Calculations on SrRh2Ge2 (I4/mmm) with DFT (r2SCAN) yield a g(E_F) of 0.27 per eV per atom.

Calculations on CuRh2Ni7 (P-1) with DFT (r2SCAN) yield a g(E_F) of 0.90 per eV per atom.

Calculations on Ni3CoSi4 (Pm) with DFT (r2SCAN) yield a g(E_F) of 0.25 per eV per atom.

With r2SCAN+U, we obtain for BaSrCaFeO6 (F-43m) a g(E_F) of 0.39 per eV per atom.